Simulation summary

According to DFT-r2SCAN, the La-Au-Zn compound La3Au4Zn4 (Immm) has a La 5d contribution to N(E_F) in states per eV per La atom of 0.93, a La 4f contribution to N(E_F) in states per eV per La atom of 0.13, an Au 5d contribution to N(E_F) in states per eV per Au atom of 0.054 and a Zn 3d contribution to N(E_F) in states per eV per Zn atom of 0.007.

At the DFT-r2SCAN level, the Sc-Ni-In compound Sc12Ni6In (Im-3) shows a number of electrons outside the atoms per formula unit of 0.96.

According to DFT-r2SCAN, CaAl2Si3O10 (Cc) has a single-crystal elastic constant C11 of 145 GPa, a single-crystal elastic constant C12 of 26.3 GPa, a single-crystal elastic constant C13 of 40.2 GPa, a single-crystal elastic constant C22 of 49.0 GPa, a single-crystal elastic constant C23 of 20.2 GPa and a single-crystal elastic constant C33 of 68.6 GPa.

At the r2SCAN+rVV10 level, stannous telluride (SnTe) (Pnma) shows a Sn 5s orbital occupancy per atom of 1.8, an occupied Sn 5s band centre relative to the VBM of -6.24 eV, a Sn 5p orbital occupancy per atom of 2.0, a Te 5s orbital occupancy per atom of 1.8, an occupied Te 5s band centre relative to the VBM of -11.27 eV and a Te 5p orbital occupancy per atom of 4.3.

At the DFT-r2SCAN level, lead cadmium fluoride (PbCdF4) (P4/mmm) shows a Cd–F nearest-neighbor distance of 2.38 Å and a Pb–F nearest-neighbor distance of 2.52 Å.

According to r2SCAN+rVV10, mercury ruthenium chloride (HgRuCl6) (C2/m) has an E_f of -0.79 eV per atom.

At the DFT-r2SCAN level, the Sc-Rh-Ga compound Sc3Rh4Ga (R-3m) shows a Ga 4p orbital occupancy per atom of 2.3 and an occupied Ga 4p band center relative to the Fermi level of -3.64 eV.

At the DFT-HSE06 level, niobium selenide (Nb2Se9) (P-1) shows a theoretical energy band gap of 1.48 eV.

At the r2SCAN+rVV10 level, S2O6I2F2 (P212121) shows a F 2p orbital occupancy per atom of 5.4 and an occupied F 2p band centre relative to the VBM of -5.76 eV.

At the DFT-r2SCAN level, the Y-Rh-Pt compound Y3Rh8Pt (R-3m) (remark: metallic, and in good metals electrons carry most of the heat) shows a ratio of bulk modulus to shear modulus of 2.77, a longitudinal wave speed c_L of 5.11 km/s, a shear wave velocity of 2.52 km/s, a v_m of 2.83 km/s, a Debye temperature of 326 K and a κ_min of 0.85 W/(m K).

According to DFT-r2SCAN, Sc6Rh2Al (Immm) has a single-crystal elastic constant C44 of 31.9 GPa, a single-crystal elastic constant C55 of 39.7 GPa and a single-crystal elastic constant C66 of 32.4 GPa.

According to r2SCAN shifted to the HSE06 gap, Ce2Fe2O5S2 (I4/mmm) has a refractive index perpendicular to the c axis at 589 nm of 2.79 and a refractive index along the c axis at 589 nm of 3.51.

At the DFT-r2SCAN level, scandium iridium phosphide (Sc2Ir6P) (Fm-3m) shows a real relative permittivity (n² − k²) at 633 nm of 13 and a dielectric loss factor ε″ at 633 nm wavelength of 33.

According to r2SCAN+rVV10, potassium magnesium uranium selenide (K2MgU2Se6) (C2/m) has a spin polarization of the current of 100 %.

According to DFT-r2SCAN, the Ti-Fe-Pd-Bi compound Ti2FePdBi2 (I-42d) has a hydrostatic pressure coefficient of the energy gap of 20.3 meV/GPa, a theoretical change in band gap per unit volumetric strain of -1.86 eV, a theoretical direct band gap deformation potential ∂E_g,dir/∂ln V of -2.92 eV, a fractional change in magnetic moment per fractional change in volume of 3.91 and a B of 91.7 GPa.

At the r2SCAN+rVV10 level, Eu(NH3)2Cl2 (C2/m) shows a local magnetic moment on Eu of 6.81 Bohr magnetons.